First-principles data

compound, space group, method, electronic density of states near the Fermi level (within about 0.2 eV) [states/eV per atom], direction-averaged ωp [eV], mean ρ0 × λ over crystal directions [10⁻¹⁶ Ω m²]
orthorhombic MgHf2Pt2, "Immm, no. 71", r2SCAN, 0.584, 4.355, 15.03